iron tetraphosphide (FeP₄), (110)-oriented film, ca. 9 Å thick, outermost phosphorus exchanged for arsenic by HSE06 hybrid DFT → theoretical lowest direct bandgap 1.687 eV
Zn₅S₃Se₂ (space group Imm2) by HSE06 hybrid DFT → theoretical lowest direct bandgap 2.878 eV
MgCdSSe (space group Pmc2₁), (010) surface plane, d_slab = 14.4 Å by PBEsol+D3 → theoretical lowest direct bandgap 1.879 eV
Sc₄CSn₂ (space group I4/mmm), (001) surface plane, d_slab = 14.8 Å by HSE06 hybrid DFT → theoretical lowest direct bandgap 0.259 eV
TlAsSe3 (space group P21), (100) surface, 19.1 Å film by r2SCAN meta-GGA → theoretical lowest direct bandgap 1.142 eV
CdZn₂Te₃ (space group Imm2), (010) surface plane, d_slab = 13.2 Å by HSE06 hybrid DFT → theoretical lowest direct bandgap 2.242 eV
Rb₂NaZrOF₅ (space group I4mm), (100) surface plane, d_slab = 9.2 Å by HSE06 hybrid DFT → theoretical lowest direct bandgap 5.727 eV
InRhO₃ perovskite, (100) surface plane, d_slab = 10.8 Å by HSE06 hybrid DFT → theoretical lowest direct bandgap 1.913 eV
Ba₄As₂O (space group I4mm), (100) surface plane, d_slab = 10.1 Å by DFT (PBEsol) → theoretical lowest direct bandgap 0.604 eV
PbZnSeTe (space group P3m1), freestanding sheet, 2-layer-thick film by r2SCAN+D3(BJ) → theoretical lowest direct bandgap 1.059 eV
In₆Ga₂TeSe₇ (space group Cm), freestanding sheet, layer number N = 1 by HSE12 → theoretical lowest direct bandgap 2.639 eV
MgSc2SnO6, (10-10) film, about 9 Å thick (on the ordered crystal's own axes), with Al for the outermost Sc by HISS → theoretical lowest direct bandgap 2.661 eV